Relaxed structures from a DFT study of these cases:
- a Ga dangling bond (backed by three N) with added SH near the interface of SiO2 on the polar faces of GaN
- a Ga dangling bond (backed by three N) near the interface of SiO2 on the polar faces of GaN

They can include metastable forms and reference structures, such as a clean host or a free molecule. Learned potentials proposed many of the starting structures, and made any amorphous part.

A periodic cell (Ga79H6N75O73SSi33), relaxed in r2SCAN:
267
Lattice="11.4786 0 0 -0.4415 11.4701 0 0.483 -0.349 25.1699" pbc="T T T"
N 2.311 8.852 0.422
N 8.466 7.209 0.504
N 4.609 11.116 0.59
N 9.39 4.188 0.685
N 6.262 4.887 0.73
N 3.236 5.739 0.701
N 0.126 6.484 0.703
N 5.422 8.019 0.671
N 1.897 0.463 0.845
N 1.022 3.473 0.836
N 10.718 9.566 0.814
N 7.732 10.361 0.836
N 10.326 1.192 0.894
N 7.207 1.929 0.882
N 4.125 2.73 0.955
Ga 1.891 7.066 1.245
Ga 10.262 7.739 1.242
Ga 4.083 9.352 1.204
Ga 3.733 0.887 1.328
Ga 11.132 4.743 1.347
Ga 8.025 5.438 1.257
Ga 7.208 8.555 1.318
Ga 1.037 10.09 1.306
Ga 6.77 0.119 1.376
Ga 8.987 2.435 1.418
Ga 2.776 4.002 1.42
Ga 5.012 6.209 1.356
Ga 0.574 1.709 1.489
Ga 5.896 3.193 1.512
Ga 9.466 10.892 1.482
N 8.072 5.501 3.244
N 1.913 7.051 3.226
N 10.26 7.78 3.23
N 4.107 9.32 3.206
N 6.769 0.125 3.337
N 3.698 0.891 3.311
N 11.158 4.727 3.306
N 5.006 6.261 3.298
N 7.205 8.539 3.271
N 1.034 10.067 3.267
N 0.595 1.679 3.409
N 8.963 2.44 3.369
N 5.89 3.197 3.425
N 2.783 3.982 3.355
N 9.431 10.845 3.405
Ga 1.931 0.375 3.937
Ga 9.383 4.241 3.945
Ga 3.234 5.781 3.923
Ga 0.134 6.532 3.879
Ga 8.521 7.263 3.933
Ga 5.43 8.053 3.912
Ga 2.365 8.817 3.914
Ga 10.754 9.541 3.936
Ga 4.562 11.08 3.945
Ga 10.294 1.171 4.005
Ga 7.208 1.904 4.004
Ga 4.106 2.68 3.974
Ga 1.014 3.478 3.976
Ga 6.333 5.002 3.973
Ga 7.65 10.316 3.964
N 0.147 6.535 5.846
N 1.923 0.37 5.889
N 10.289 1.158 5.948
N 7.2 1.916 5.944
N 4.113 2.689 5.923
N 1.017 3.462 5.911
N 9.377 4.241 5.892
N 6.329 5.004 5.924
N 3.256 5.777 5.868
N 8.524 7.272 5.901
N 5.449 8.052 5.886
N 2.374 8.825 5.878
N 10.761 9.554 5.89
N 7.653 10.319 5.921
N 4.572 11.086 5.911
Ga 3.679 0.892 6.523
Ga 0.604 1.648 6.506
Ga 8.963 2.456 6.544
Ga 2.793 4 6.493
Ga 11.151 4.751 6.476
Ga 1.922 7.037 6.488
Ga 10.29 7.788 6.539
Ga 1.034 10.07 6.55
Ga 9.43 10.815 6.541
Ga 6.78 0.128 6.565
Ga 5.886 3.218 6.551
Ga 8.078 5.505 6.604
Ga 5.012 6.276 6.56
Ga 7.209 8.544 6.573
Ga 4.136 9.309 6.562
N 2.783 4.021 8.424
N 11.143 4.741 8.401
N 1.947 7.042 8.421
N 6.795 0.141 8.524
N 3.68 0.904 8.479
N 0.616 1.621 8.453
N 8.957 2.456 8.481
N 5.879 3.23 8.505
N 5.03 6.277 8.529
N 10.286 7.787 8.494
N 7.219 8.552 8.541
N 4.155 9.312 8.541
N 1.036 10.072 8.526
N 9.449 10.799 8.492
N 8.068 5.495 8.577
Ga 10.279 1.15 9.018
Ga 4.083 2.729 9.031
Ga 0.997 3.465 8.952
Ga 0.18 6.507 9.019
Ga 1.948 0.371 9.149
Ga 7.196 1.949 9.144
Ga 3.252 5.786 9.132
Ga 2.36 8.792 9.129
Ga 4.577 11.131 9.114
Ga 9.429 4.221 9.169
Ga 8.534 7.28 9.218
Ga 5.487 8.027 9.221
Ga 10.763 9.532 9.213
Ga 7.695 10.334 9.182
Ga 6.298 4.987 9.258
N 0.948 3.423 10.846
N 10.276 1.156 10.928
N 4.015 2.773 10.938
N 0.257 6.502 10.89
N 7.157 1.966 11.096
N 9.445 4.204 11.124
N 3.27 5.785 11.073
N 2.395 8.817 11.077
N 7.753 10.37 11.125
N 4.559 11.167 11.094
N 1.97 0.394 11.243
N 8.516 7.274 11.192
N 10.803 9.471 11.225
N 6.25 4.967 11.287
N 5.496 8.054 11.26
Ga 0.545 1.653 11.361
Ga 2.672 4.017 11.529
Ga 4.147 9.359 11.486
Ga 6.828 0.165 11.714
Ga 3.775 1.051 11.728
Ga 8.97 2.414 11.709
Ga 5.753 3.133 11.744
Ga 11.235 4.813 11.704
Ga 10.365 7.581 11.704
Ga 8.075 5.445 11.809
Ga 1.924 7.026 11.762
Ga 9.549 10.875 11.757
Ga 7.289 8.632 11.921
Ga 1.084 10.031 11.899
Ga 4.935 6.273 12.008
O 10.568 6.185 13.087
O 4.831 2.106 13.213
O 10.724 0.044 13.345
H 1.775 6.936 13.282
O 6.564 -0.166 13.443
O 8.901 1.963 13.456
H 1.163 2.928 13.527
S 1.453 4.246 13.468
O 8.2 5.28 13.606
O 1.427 9.721 13.639
O 7.398 8.998 13.716
O 4.681 6.332 13.84
Si 9.721 0.879 14.334
Si 9.61 5.633 14.292
Si 6.972 10.387 14.461
Si 4.895 2.472 14.826
O 5.996 3.677 14.906
O 10.212 4.323 15.03
O 3.144 8.123 14.971
Si 2.313 9.514 14.953
O 3.42 10.714 14.965
O 8.28 11.231 14.978
Si 3.898 6.713 15.218
O 3.433 2.98 15.302
O 9.586 6.87 15.336
O 10.562 1.714 15.458
O 2.795 5.56 15.595
O 5.35 1.232 15.743
O 5.938 10.215 15.714
Si 10.836 3.212 16.038
Si 4.62 11.117 15.987
O 0.945 3.486 16.074
Si 2.473 4.039 16.087
O 7.341 5.853 16.059
Si 6.72 4.342 16.201
O 1.432 9.595 16.292
Si 8.475 6.961 16.489
O 4.804 6.874 16.598
O 7.809 3.286 16.749
O 8.11 8.531 16.708
O 10.414 9.914 16.89
O 5.577 4.501 17.341
O 10.223 3.322 17.545
Si 0.416 9.623 17.52
Si 8.938 9.673 17.526
O 4.116 10.868 17.5
O 2.799 4.005 17.649
O 8.012 10.979 17.745
Si 5.243 5.991 17.911
O 9.08 6.473 17.91
Si 8.699 3.195 18.111
O 0.463 8.189 18.3
O 0.854 10.817 18.549
O 6.574 6.485 18.736
O 8.451 1.825 18.911
Si 4.778 -0.131 19.033
Si 2.757 4.872 18.993
O 4.05 5.861 18.992
O 9.312 9.205 19.04
Si 7.916 0.31 19.06
O 8.254 4.376 19.139
O 1.439 5.809 19.132
Si 8.094 5.991 19.107
O 6.327 0.27 19.192
O 3.924 1.227 19.291
Si 0.957 7.296 19.562
O 3.919 10.092 20.003
Si 1.128 -0.125 20.082
O 2.829 3.713 20.105
O 2.23 8.037 20.226
O 1.602 1.405 20.337
Si 3.069 2.134 20.341
Si 9.378 10.116 20.387
O 8.067 11.059 20.396
O 8.574 6.635 20.499
O 10.615 11.152 20.479
O 11.214 7.107 20.633
Si 2.796 9.377 20.934
O 1.574 10.431 21.075
Si 9.772 7.369 21.307
O 9.501 8.958 21.496
O 3.938 2.182 21.701
O 5.369 0.036 22.316
O 3.226 8.934 22.446
Si 4.843 1.464 22.806
O 9.687 6.757 22.833
O 5.734 8.953 23.381
O 4.936 4.471 23.486
O 11.078 4.576 23.522
O 2.339 5.038 23.549
O 1.123 7.641 23.498
O 6.055 2.232 23.573
O 9.79 2.218 23.606
O 8.377 4.406 23.612
O 6.987 6.557 23.642
O 1.14 1.188 23.721
O 7.803 -0.25 23.791
O 4.286 6.909 23.783
O 8.32 8.633 23.826
Si 2.289 8.696 23.768
O 9.927 10.645 23.816
Ga 5.617 10.692 23.761
Ga 0.769 5.89 23.909
Si 8.54 7.049 23.937
O 1.635 10.191 23.876
O 3.724 1 23.959
Si 9.804 3.76 24.029
Ga 6.618 4.002 23.95
Ga 10.873 0.887 24.088
Si 3.79 5.379 24.072
Si 5.747 7.556 24.068
Si 8.459 10.167 24.235
Si 2.322 0.268 24.255
H 7.658 1.546 25.026
H 1.514 3.069 24.982
H 11.147 9.338 24.967
H 4.696 2.409 25.11

A periodic cell (Ga79H6N75O73SSi33, charge +2), relaxed in r2SCAN:
267
Lattice="11.4786 0 0 -0.4415 11.4701 0 0.483 -0.349 25.1699" pbc="T T T"
N 2.317 8.86 0.442
N 8.473 7.215 0.518
N 4.611 11.132 0.608
N 9.4 4.196 0.715
N 3.238 5.747 0.733
N 0.133 6.492 0.733
N 5.426 8.027 0.693
N 6.265 4.895 0.757
N 10.726 9.577 0.831
N 1.906 0.478 0.86
N 10.334 1.201 0.918
N 7.215 1.94 0.905
N 1.029 3.484 0.867
N 7.738 10.37 0.851
N 4.128 2.74 0.981
Ga 10.268 7.75 1.248
Ga 4.088 9.365 1.206
Ga 3.738 0.898 1.345
Ga 8.032 5.445 1.263
Ga 1.897 7.078 1.262
Ga 7.215 8.564 1.319
Ga 1.045 10.104 1.311
Ga 6.775 0.127 1.38
Ga 8.996 2.444 1.435
Ga 2.781 4.011 1.446
Ga 11.139 4.752 1.368
Ga 5.016 6.218 1.369
Ga 0.581 1.718 1.505
Ga 5.9 3.2 1.529
Ga 9.471 10.902 1.492
N 4.112 9.336 3.221
N 3.7 0.907 3.343
N 11.169 4.735 3.343
N 8.084 5.507 3.265
N 5.01 6.271 3.322
N 1.92 7.062 3.26
N 10.27 7.794 3.251
N 7.212 8.552 3.282
N 1.04 10.086 3.284
N 6.775 0.136 3.354
N 0.605 1.696 3.44
N 8.974 2.451 3.399
N 2.788 3.991 3.395
N 9.439 10.86 3.425
N 5.891 3.202 3.453
Ga 3.24 5.79 3.939
Ga 0.139 6.542 3.887
Ga 8.526 7.274 3.925
Ga 5.436 8.07 3.904
Ga 2.371 8.837 3.916
Ga 10.763 9.558 3.941
Ga 1.934 0.389 3.954
Ga 10.306 1.182 4.018
Ga 7.218 1.911 4.009
Ga 4.11 2.69 4
Ga 1.022 3.488 4.006
Ga 9.393 4.25 3.962
Ga 6.342 5.01 3.969
Ga 7.658 10.329 3.965
Ga 4.568 11.094 3.951
N 1.922 0.39 5.925
N 9.398 4.248 5.935
N 6.34 5.011 5.929
N 3.262 5.782 5.91
N 0.15 6.542 5.879
N 8.528 7.284 5.901
N 5.455 8.07 5.889
N 2.378 8.851 5.892
N 10.772 9.577 5.91
N 7.664 10.337 5.936
N 4.573 11.105 5.932
N 10.313 1.173 5.98
N 7.215 1.926 5.961
N 4.113 2.703 5.98
N 1.03 3.475 5.977
Ga 3.675 0.892 6.547
Ga 0.614 1.658 6.543
Ga 5.907 3.227 6.544
Ga 2.803 4.014 6.529
Ga 11.163 4.764 6.502
Ga 5.035 6.294 6.536
Ga 1.929 7.066 6.469
Ga 10.286 7.811 6.517
Ga 6.783 0.14 6.562
Ga 8.977 2.452 6.556
Ga 8.084 5.521 6.586
Ga 7.217 8.559 6.554
Ga 4.143 9.324 6.558
Ga 1.041 10.092 6.569
Ga 9.438 10.835 6.551
N 1.953 7.081 8.409
N 6.79 0.15 8.532
N 3.658 0.897 8.52
N 0.637 1.661 8.547
N 8.979 2.442 8.508
N 5.902 3.233 8.511
N 11.167 4.75 8.494
N 5.059 6.293 8.513
N 10.278 7.815 8.479
N 7.234 8.561 8.532
N 9.46 10.833 8.52
N 2.782 4.036 8.562
N 8.073 5.509 8.57
N 4.162 9.322 8.55
N 1.043 10.109 8.566
Ga 0.997 3.463 8.942
Ga 4.133 2.691 9.014
Ga 0.187 6.576 8.979
Ga 10.316 1.168 9.095
Ga 7.214 1.943 9.147
Ga 9.396 4.215 9.137
Ga 3.283 5.879 9.078
Ga 2.371 8.823 9.131
Ga 7.691 10.344 9.148
Ga 4.577 11.135 9.12
Ga 6.308 4.993 9.237
Ga 8.54 7.29 9.196
Ga 5.505 8.048 9.198
Ga 10.768 9.554 9.19
Ga 1.932 0.396 9.269
N 0.249 6.635 10.847
N 4.056 2.734 10.939
N 10.305 1.146 10.995
N 3.34 5.901 11.042
N 7.183 1.953 11.11
N 9.417 4.195 11.086
N 2.432 8.783 11.089
N 7.711 10.345 11.103
N 4.554 11.17 11.104
N 8.531 7.265 11.192
N 5.523 8.066 11.234
N 10.805 9.508 11.231
N 1.968 0.348 11.341
Ga 2.894 4.137 11.252
N 6.253 4.955 11.271
N 1.055 3.751 11.461
Ga 4.175 9.36 11.491
Ga 11.078 5.014 11.556
Ga 6.811 0.156 11.719
Ga 8.985 2.401 11.717
Ga 10.351 7.664 11.68
Ga 9.457 10.818 11.685
Ga 3.775 1.029 11.797
Ga 5.797 3.116 11.761
Ga 8.057 5.443 11.788
Ga 1.928 7.022 11.788
Ga 7.283 8.609 11.903
Ga 1.138 9.943 11.908
Ga 5.007 6.314 11.987
Ga 0.369 1.101 12.091
S 1.114 3.01 13.048
O 10.644 6.091 13.075
O 4.874 2.037 13.195
O 10.787 0.038 13.326
H 1.734 6.808 13.279
O 6.154 11.236 13.44
O 8.944 1.925 13.469
O 8.242 5.207 13.571
H 11.495 3.565 13.675
O 7.43 8.921 13.695
O 1.38 9.664 13.668
O 4.765 6.329 13.793
Si 9.644 5.55 14.265
Si 9.717 0.835 14.363
Si 6.989 10.297 14.45
Si 4.947 2.387 14.818
O 6.037 3.602 14.878
O 10.289 4.193 14.905
O 3.109 8.022 14.914
O 3.452 10.611 14.934
O 8.338 11.119 14.916
Si 2.315 9.435 14.955
Si 3.872 6.611 15.123
O 2.749 5.399 15.226
O 3.472 2.879 15.261
O 9.633 6.75 15.331
O 10.569 1.624 15.492
O 5.389 1.137 15.719
O 5.966 10.129 15.702
O 0.991 3.37 15.822
Si 10.879 3.135 16.019
Si 2.498 3.973 15.961
O 7.331 5.824 16.006
Si 4.637 11.025 15.979
Si 6.755 4.295 16.171
O 1.472 9.528 16.308
O 4.692 6.687 16.55
Si 8.488 6.903 16.46
O 8.16 8.482 16.64
O 7.905 3.286 16.68
O 10.447 9.866 16.865
O 5.616 4.399 17.319
O 10.296 3.327 17.512
O 2.726 4.121 17.515
Si 0.438 9.576 17.527
Si 8.968 9.619 17.495
O 4.125 10.786 17.483
O 8.031 10.924 17.683
Si 5.232 5.883 17.886
O 9.078 6.418 17.881
Si 8.751 3.169 18.076
O 0.469 8.15 18.311
O 0.87 10.782 18.536
O 6.571 6.416 18.675
O 8.502 1.774 18.817
Si 4.797 -0.196 19.019
Si 7.936 0.268 18.996
Si 2.73 4.844 18.952
O 4.063 5.773 18.988
O 9.316 9.154 19.011
O 6.345 0.239 19.12
O 8.281 4.327 19.108
O 1.426 5.776 19.147
Si 8.093 5.943 19.085
O 3.928 1.151 19.271
Si 0.957 7.267 19.585
O 2.806 3.618 19.972
O 3.952 10.035 20.001
Si 1.139 -0.181 20.08
O 2.25 7.986 20.231
O 1.611 1.345 20.343
Si 3.077 2.068 20.314
O 8.076 11.032 20.339
Si 9.373 10.072 20.359
O 8.569 6.59 20.473
O 10.624 11.087 20.462
O 11.206 7.09 20.644
Si 2.819 9.329 20.936
O 1.589 10.373 21.061
Si 9.752 7.336 21.3
O 9.455 8.922 21.476
O 3.953 2.187 21.666
O 5.352 0.042 22.326
O 3.236 8.903 22.453
Si 4.842 1.483 22.801
O 9.665 6.739 22.828
O 5.732 8.964 23.411
O 4.931 4.465 23.522
O 1.115 7.657 23.531
O 6.066 2.239 23.564
O 9.785 2.225 23.639
O 11.082 4.586 23.552
O 2.338 5.045 23.577
O 1.139 1.198 23.743
O 8.382 4.422 23.653
O 6.982 6.561 23.661
O 7.807 -0.244 23.808
O 4.287 6.911 23.812
O 8.329 8.633 23.845
Si 2.298 8.7 23.778
O 9.933 10.65 23.833
Ga 5.619 10.708 23.764
Ga 0.773 5.902 23.929
Si 8.538 7.046 23.945
O 1.674 10.209 23.884
O 3.72 1.048 23.963
Ga 6.62 4.003 23.963
Ga 10.874 0.893 24.102
Si 9.81 3.768 24.054
Si 3.79 5.383 24.098
Si 5.747 7.563 24.087
Si 8.464 10.17 24.245
Si 2.334 0.289 24.264
H 7.67 1.562 25.048
H 1.524 3.084 25.012
H 11.151 9.349 24.983
H 4.687 2.419 25.134

A periodic cell (Ga79H6N75O73SSi33), relaxed in r2SCAN:
267
Lattice="11.4786 0 0 -0.4415 11.4701 0 0.483 -0.349 25.1699" pbc="T T T"
N 2.301 8.854 0.429
N 8.457 7.207 0.504
N 4.597 11.114 0.595
N 9.38 4.187 0.688
N 6.25 4.885 0.734
N 3.226 5.737 0.702
N 0.117 6.484 0.704
N 5.411 8.016 0.674
N 1.887 0.464 0.847
N 1.01 3.473 0.839
N 10.707 9.565 0.817
N 7.721 10.358 0.836
N 10.315 1.191 0.896
N 7.196 1.927 0.886
N 4.113 2.726 0.957
Ga 10.251 7.738 1.244
Ga 4.074 9.35 1.21
Ga 3.721 0.885 1.336
Ga 8.014 5.436 1.259
Ga 1.881 7.065 1.25
Ga 7.197 8.553 1.32
Ga 1.026 10.091 1.312
Ga 6.759 0.116 1.38
Ga 8.976 2.434 1.422
Ga 2.765 4 1.423
Ga 11.121 4.742 1.351
Ga 5 6.207 1.36
Ga 0.563 1.708 1.492
Ga 5.884 3.19 1.516
Ga 9.454 10.891 1.484
N 8.057 5.496 3.247
N 1.902 7.046 3.231
N 10.249 7.777 3.232
N 4.096 9.314 3.211
N 6.758 0.119 3.34
N 3.686 0.886 3.317
N 11.145 4.724 3.31
N 4.992 6.256 3.301
N 7.191 8.536 3.273
N 1.023 10.065 3.272
N 0.585 1.677 3.41
N 8.952 2.435 3.372
N 5.877 3.191 3.429
N 2.772 3.977 3.357
N 9.418 10.844 3.405
Ga 1.917 0.373 3.946
Ga 9.369 4.235 3.949
Ga 3.221 5.773 3.93
Ga 0.122 6.528 3.883
Ga 8.507 7.259 3.93
Ga 5.418 8.046 3.92
Ga 2.353 8.811 3.918
Ga 10.741 9.54 3.938
Ga 4.551 11.075 3.949
Ga 10.286 1.168 4.009
Ga 7.197 1.898 4.006
Ga 4.093 2.675 3.983
Ga 1.003 3.475 3.981
Ga 6.317 4.997 3.977
Ga 7.64 10.312 3.97
N 1.906 0.368 5.897
N 10.286 1.154 5.949
N 7.188 1.906 5.944
N 4.097 2.681 5.932
N 1.004 3.461 5.914
N 9.36 4.231 5.897
N 6.306 4.995 5.929
N 3.241 5.763 5.875
N 0.134 6.532 5.852
N 8.507 7.267 5.894
N 5.436 8.036 5.896
N 2.361 8.815 5.88
N 10.746 9.555 5.891
N 7.646 10.312 5.928
N 4.56 11.075 5.914
Ga 3.665 0.88 6.529
Ga 0.594 1.654 6.529
Ga 8.954 2.436 6.547
Ga 2.776 3.989 6.512
Ga 11.136 4.743 6.476
Ga 1.916 7.026 6.494
Ga 10.27 7.789 6.526
Ga 6.768 0.119 6.568
Ga 5.875 3.205 6.554
Ga 8.056 5.501 6.592
Ga 4.989 6.262 6.58
Ga 7.196 8.537 6.576
Ga 4.122 9.297 6.564
Ga 1.022 10.065 6.552
Ga 9.422 10.82 6.555
N 2.764 3.998 8.448
N 11.113 4.743 8.401
N 1.946 7.018 8.43
N 6.784 0.123 8.525
N 3.668 0.88 8.478
N 0.615 1.648 8.474
N 8.949 2.423 8.482
N 5.873 3.21 8.509
N 10.257 7.796 8.479
N 7.207 8.541 8.547
N 4.142 9.291 8.541
N 1.027 10.06 8.519
N 9.447 10.815 8.508
N 8.034 5.496 8.561
N 4.994 6.253 8.56
Ga 4.076 2.7 9.027
Ga 0.972 3.484 9.006
Ga 0.158 6.525 8.973
Ga 10.306 1.161 9.078
Ga 9.376 4.202 9.118
Ga 2.347 8.776 9.131
Ga 4.566 11.106 9.107
Ga 1.92 0.369 9.17
Ga 7.19 1.926 9.154
Ga 3.221 5.743 9.187
Ga 8.518 7.267 9.213
Ga 5.473 8.009 9.223
Ga 10.754 9.538 9.2
Ga 7.691 10.327 9.184
Ga 6.277 4.965 9.262
N 0.223 6.547 10.842
N 4.021 2.714 10.931
N 0.889 3.529 10.916
N 10.33 1.175 10.983
N 7.16 1.932 11.108
N 9.357 4.179 11.057
N 2.39 8.762 11.079
N 7.758 10.351 11.124
N 4.565 11.118 11.09
N 1.954 0.362 11.175
N 3.222 5.688 11.168
N 8.516 7.248 11.21
N 10.801 9.475 11.214
N 6.229 4.935 11.288
N 5.493 8.019 11.259
Ga 11.1 4.855 11.511
Ga 4.138 9.316 11.489
Ga 0.573 1.697 11.632
Ga 2.649 3.883 11.597
Ga 6.823 0.133 11.72
Ga 3.75 0.98 11.66
Ga 8.971 2.384 11.723
Ga 10.358 7.611 11.654
Ga 5.749 3.094 11.763
Ga 8.042 5.417 11.809
Ga 1.885 6.983 11.793
Ga 9.552 10.879 11.758
Ga 7.285 8.617 11.924
Ga 1.093 10.022 11.874
Ga 4.924 6.236 12.003
O 10.702 5.951 13.056
O 4.891 2.127 13.239
H 1.681 6.919 13.301
O 10.704 -0.047 13.378
O 6.129 11.246 13.445
O 8.957 1.952 13.482
S 1.702 2.497 13.466
O 8.271 5.187 13.59
O 1.469 9.737 13.618
O 7.44 8.966 13.717
H 0.819 3.467 13.76
O 4.749 6.338 13.828
Si 9.693 5.502 14.264
Si 9.741 0.836 14.359
Si 6.992 10.345 14.469
Si 5.002 2.454 14.852
O 6.1 3.659 14.919
O 3.136 8.082 14.945
Si 2.338 9.497 14.937
O 10.291 4.215 15.03
O 3.458 10.682 14.975
O 8.268 11.219 15.007
Si 3.871 6.654 15.155
O 2.731 5.465 15.312
O 9.66 6.78 15.267
O 3.594 2.985 15.447
O 10.605 1.635 15.502
O 5.447 1.182 15.733
O 5.96 10.144 15.719
O 1.024 3.452 16.048
O 7.371 5.873 16.027
Si 4.664 11.08 15.989
Si 10.915 3.131 16.063
Si 2.535 4.039 16.072
Si 6.801 4.346 16.207
O 1.461 9.571 16.281
Si 8.553 6.941 16.426
O 4.705 6.737 16.586
O 8.214 8.519 16.638
O 7.928 3.322 16.735
O 10.462 9.948 16.905
O 5.674 4.467 17.372
Si 0.463 9.633 17.521
Si 8.979 9.668 17.507
O 4.155 10.856 17.506
O 10.324 3.28 17.575
O 2.845 4.215 17.611
O 8.027 10.957 17.734
Si 5.28 5.953 17.914
O 9.142 6.458 17.858
Si 8.783 3.195 18.114
O 0.491 8.207 18.317
O 0.926 10.822 18.543
O 6.633 6.497 18.677
O 8.497 1.82 18.891
Si 4.814 -0.126 19.034
Si 7.948 0.31 19.043
Si 2.812 4.937 19.03
O 9.324 9.187 19.026
O 8.333 4.385 19.13
O 4.148 5.865 19.069
Si 8.15 5.999 19.063
O 6.359 0.292 19.185
O 1.495 5.857 19.201
O 3.945 1.226 19.284
Si 0.984 7.339 19.598
O 3.967 10.107 20.02
Si 1.164 -0.111 20.069
O 2.857 3.709 20.058
O 1.608 1.43 20.306
Si 3.086 2.136 20.325
O 2.251 8.09 20.253
Si 9.4 10.108 20.366
O 8.1 11.064 20.38
O 10.651 11.129 20.445
O 8.61 6.651 20.458
O 11.238 7.138 20.657
Si 2.834 9.421 20.961
O 1.626 10.492 21.09
Si 9.781 7.379 21.306
O 9.505 8.966 21.492
O 3.936 2.186 21.695
O 5.363 0.039 22.32
O 3.24 8.967 22.476
Si 4.833 1.465 22.808
O 9.672 6.755 22.824
O 5.738 8.954 23.387
O 4.929 4.476 23.485
O 11.067 4.581 23.525
O 2.332 5.035 23.547
O 1.131 7.638 23.493
O 6.042 2.234 23.577
O 9.781 2.221 23.605
O 8.368 4.408 23.616
O 6.978 6.557 23.644
O 1.127 1.19 23.723
O 7.792 -0.25 23.794
O 4.276 6.912 23.785
O 8.32 8.633 23.823
Si 2.285 8.702 23.78
O 9.917 10.648 23.817
Ga 5.606 10.692 23.766
Ga 0.765 5.89 23.913
Si 8.531 7.047 23.935
O 1.61 10.189 23.885
O 3.709 0.998 23.954
Si 9.795 3.762 24.032
Ga 6.608 4.003 23.955
Ga 10.861 0.889 24.092
Si 3.782 5.381 24.073
Si 5.738 7.556 24.072
Si 8.449 10.167 24.234
Si 2.308 0.268 24.256
H 7.646 1.544 25.029
H 1.502 3.069 24.985
H 11.139 9.339 24.97
H 4.685 2.403 25.112
